Simulation summary

According to DFT-PBEsol, MnSi2 [I4/mmm] has an elastic stiffness c12 of 181.3 GPa, an elastic stiffness c13 of 111.5 GPa, an elastic stiffness c33 of 464.4 GPa, an elastic stiffness c44 of 178.2 GPa, a largest single-site spin moment (m_max) of 0.992 μ_B and an E_MCA (positive: easy axis, negative: easy plane) of 0.009 meV per atom.
At the DFT-PBEsol level, MnFe2Co [P-6m2] shows an elastic stiffness c12 of 146.9 GPa, an elastic stiffness c13 of 82.14 GPa, an elastic stiffness c33 of 485.5 GPa, an elastic stiffness c44 of 152.1 GPa, a largest single-site spin moment (m_max) of 0.923 μ_B and a VRH Poisson's ratio of 0.204.
According to DFT-PBEsol, WCrFeAl [F-43m, #216] has an elastic stiffness c12 of 177.9 GPa, an elastic stiffness c44 of 138.9 GPa, a largest single-site spin moment (m_max) of 0.649 μ_B, a VRH Poisson's ratio of 0.287, a polycrystalline longitudinal elastic wave velocity vl of 6.222 km s⁻¹ and an isotropic aggregate VS of 3.403 km s⁻¹.
At the DFT-PBEsol level, Co₂AgCu [R-3m, #166] shows an elastic stiffness c12 of 147.2 GPa, an elastic stiffness c13 of 97.13 GPa, an elastic stiffness c33 of 277.0 GPa, an elastic stiffness c44 of 57.25 GPa, a largest single-site spin moment (m_max) of 1.703 μ_B and a VRH Poisson's ratio of 0.327.